DFT results

amorphous SiO2 with 4.1 Si-CH3 per nm², etch step (*O)2Si(CH3)2 + HF(g) + NH3(g) → (*O)SiF(CH3)2 + *OH + NH3(g) (HF breaking the Si-O back bond, with NH3 as the proton's relay), at the Si that starts bonded to O at 1.64, O at 1.65, C at 1.84 and C at 1.85 Å, whose 1.64 Å bond breaks, 1.45 nm² cell; HSE06-D3(BJ)//r2SCAN+rVV10 with a ωB97M-V cluster correction (remark: not checked against measurements; may include the release of crowding strain; one patch of a glass that a learned potential made; one site of one small amorphous model); reaction energy ΔE$_{r}$ (free reactants → free products) -0.39 eV; ΔE (separated reactants → adsorbed products) -0.99 eV
the reaction Cu(CH3C(O)CHC(CH2)O)(acac)* → Cu(acac)* + CH3C(O)CHC(CH2)O* on Al/Cu-terminated η2-CuAl(001) (axes b < c < a), acac: acetylacetonate; RPBE//rev-vdW-DF2 (remark: this method puts whole depositions too far uphill); reaction energy for separately adsorbed reactants and products -0.78 eV
dissociation of adsorbed HCOOH to adsorbed HCO and OH on the Ru(0001) surface with CO preadsorbed at a coverage of 5.9 nm⁻², slab cell with a surface area of 1.02 nm²; rev-vdW-DF2 (remark: not checked against measurements; an adsorbed state may be short-lived); reaction energy for separately adsorbed reactants and products -0.35 eV
the reaction Hf(cyclo[CCHCHCHCH])Cp(NH)Cl* → HfCp(NH)Cl* + cyclo[CCHCHCHCH]* on Hf/N-terminated HfN(100); RPBE//rev-vdW-DF2 (remark: this method puts whole depositions too far uphill); reaction energy for separately adsorbed reactants and products 0.50 eV
the reaction CH2CHCH* → CH2CCH* + H* on Al-terminated Ni2Al3(10-11); rev-vdW-DF2 (remark: not checked against measurements); reaction energy for separately adsorbed reactants and products -0.09 eV
Ir(CH$_{2}$CHCH)_ads → Ir_ads + CH$_{2}$CHCH_ads on iridium (100); rev-vdW-DF2 (remark: this method puts whole depositions too far uphill); reaction energy for separately adsorbed reactants and products -0.09 eV
reaction Rh(Cp)* → Rh* + (Cp)* on Rh(100); optB88-vdW//rev-vdW-DF2 (remark: this method puts whole depositions too far uphill); reaction energy for separately adsorbed reactants and products -0.39 eV
α-AlF$_{3}$(01$\bar{1}$2), five-coordinated site, ligand transfer F* + Ga(NMe2)3 → NMe2* + GaF(NMe2)2, which hands NMe2 to a top Al atom (originally bonded to 5 F), 1.92 nm² slab cell; RPBE//r2SCAN+rVV10 (remark: not checked against measurements; other bonds change too); reaction energy ΔE = E(separated products) − E(separated reactants) 1.02 eV; desorption energy of the gaseous reaction product 0.15 eV
non-crystalline LaAlO$_{3}$, reaction Al-O + CH3OH → Al-OCH3 + H-O of one molecule with one Al-O bond, at one typical 1.72 Å bond of the attacked AlO4 unit, leaving O shared by 1 Al and 2 La, its other bonds at 127° and 127° to this one; r2SCAN on r2SCAN+rVV10 geometries (remark: the same calculation in r2SCAN+rVV10 missed its lab check on reaction energies; a learned potential made the glass; other bonds change too; the search is unsure in glasses with a metal; the molecule splits at another bond first; the attacked bond doesn't fully break); Δ$_{r}$E relative to the infinitely separated molecule and glass, negative if exoergic 2.49 eV
hydroxylated α-Al$_{2}$O$_{3}$(0001), with 15.3 bridging OH per nm², reaction O-H* + O-Al(OiPr)2* → (O)2Al(OiPr)* + iPrOH (later ligand exchange; following O-H* + Al(OiPr)3 → O-Al(OiPr)2* + iPrOH; the grafted Al is bonded to one O and two OH of the surface), A$_{cell}$ = 1.37 nm²; RPBE//r2SCAN+rVV10 (remark: not checked against measurements); energy of the separated products relative to the initial state -0.37 eV; reaction energy to the separated products, at the best site found -0.35 eV; reaction energy with the products still adsorbed -0.40 eV; ΔE for desorption of the volatile product 0.03 eV
amorphous Si$_{28}$B$_{6}$P$_{4}$O$_{75}$ (BPSG, 3 B : 2 P : 14 Si), reaction B-O + HBr → B-Br + H-O of one molecule with one B-O bond, lowest value found among bonds of this type; r2SCAN on r2SCAN+rVV10 geometries (remark: the same calculation in r2SCAN+rVV10 missed its lab check on reaction energies; the glass is a bond-switching model; the attacked bond doesn't fully break); Δ$_{r}$E relative to the infinitely separated molecule and glass, negative if exoergic 0.03 eV
CH$_{3}$CNHCH$_{3}$(a) → CH$_{3}$CNHCH$_{2}$(a) + H(a) on CoSi$_{2}$(110)-Co/Si; optB88-vdW//rev-vdW-DF2 (remark: not checked against measurements); reaction energy for separately adsorbed reactants and products 0.02 eV
Ni(tmeda)Cl$_{2}$* + AlH$_{3}$* → Ni(tmeda)Cl* + AlH$_{3}$Cl* on NiAl(100) (Al-terminated), tmeda: tetramethylethylenediamine; rev-vdW-DF2 (remark: this method puts whole depositions too far uphill); reaction energy for separately adsorbed reactants and products -0.15 eV
conversion of surface-bound CH$_{3}$OH to surface-bound CH$_{2}$OH and one H adatom on Mo(321) with acac preadsorbed at an areal density of 1.8 nm⁻², 1.67 nm² cell, acac: acetylacetonate; r2SCAN+rVV10//rev-vdW-DF2 (remark: not checked against measurements; the layer has a lower arrangement that the search missed); reaction energy for separately adsorbed reactants and products -0.84 eV
dissociation of adsorbed SiH$_{3}$Cl into adsorbed SiH$_{2}$Cl and H on the Si-terminated C54-TiSi$_{2}$(111) surface precovered with 4.4 CH$_{3}$CH(CH$_{3}$)O/nm², slab cell with a surface area of 1.36 nm²; rev-vdW-DF2 (remark: not checked against measurements; the surface itself rearranges; the layer rearranges into a lower form than its reference; an adsorbed state may be short-lived; the layer rearranges into a higher form than its reference, and a lower one may exist; the layer has a lower arrangement that the search missed; the search may have missed a lower arrangement of the layer); reaction energy for separately adsorbed reactants and products 0.18 eV
Si(100)-(2×1), with one H on each dimer atom, etch step H(g) → H (on the site's neighbour Si), with the surface's Si-Si parted (the first reaction of H• near the Si-Si back bond of (*Si)2(*SiH)SiH; biaxially strained by +2%), 1.23 nm² cell; r2SCAN+rVV10 (remark: not checked against measurements); energy change on forming the product from the separated reactants -1.05 eV
the reaction C2H5* → C2H4* + H* on Mo/Si-terminated tetragonal MoSi2(110); optB88-vdW//rev-vdW-DF2 (remark: not checked against measurements); reaction energy for separately adsorbed reactants and products 0.00 eV
Ni(111) with 1.2×10¹⁴ I/cm² on its terrace, etch step *NiI + *I → NiI2(g) (the Ni is an adatom, and takes I from the terrace), 0.83 nm² slab cell; rev-vdW-DF2//r2SCAN+rVV10 (remark: not checked against measurements; the open-shell product is less sure); energy of reaction with the products at infinite separation 3.79 eV; desorption energy of the gaseous reaction product 4.08 eV
the reaction CHCCHC* → 2 CHC* on Ni/Si-terminated NiSi(010) (axes b < a < c); rev-vdW-DF2 (remark: not checked against measurements; the surface itself rearranges); reaction energy for separately adsorbed reactants and products 0.34 eV
RuH(PF$_{3}$)$_{4}$(a) → Ru(PF$_{3}$)$_{4}$(a) + H(a) on RuAl(110)-Al/Ru; RPBE//rev-vdW-DF2 (remark: this method puts whole depositions too far uphill); reaction energy for separately adsorbed reactants and products -0.47 eV
fivefold site on the (100) surface of ScF$_{3}$, ligand transfer F* + Sn(acac)2 → acac* + SnF(acac), which hands acac to a top Sc atom (originally bonded to 5 F), 1.62 nm² slab cell; HSE06-D3(BJ)//r2SCAN+rVV10 (remark: not checked against measurements; the product has a lower form); reaction energy ΔE = E(separated products) − E(separated reactants) 0.33 eV; desorption energy of the gaseous reaction product 2.15 eV
Ge(111) with one H on each top Ge atom, etch step (*Ge)GeHCl2 + H(g) → *Ge• + GeH2Cl2(g) (H• breaking the last Ge-Ge back bond), 1.25 nm² slab cell; r2SCAN+rVV10 (remark: not checked against measurements; its electronic state is in doubt); reaction energy ΔE = E(separated products) − E(separated reactants) -0.78 eV
bare amorphous HfO$_{2}$ surface, etch step Br2(g) → Br (on 1 Hf and 1 O) + Br (on 1 Hf) (Br2 breaking its Br-Br bond), 1.19 nm² slab cell; rev-vdW-DF2//r2SCAN+rVV10 (remark: not checked against measurements; one patch of a glass that a learned potential made); energy of the product relative to the separated reactants -0.84 eV; reaction energy of the same dissociation from separated reactants to the lowest-energy product found (bonding may differ from the equation) -1.30 eV
reaction Al(N(CH3)2)2(Cp)* → Al(N(CH3)2)2* + (Cp)* on Al-terminated D023-ZrAl3(110); optB88-vdW//rev-vdW-DF2 (remark: this method puts whole depositions too far uphill); reaction energy for separately adsorbed reactants and products -0.15 eV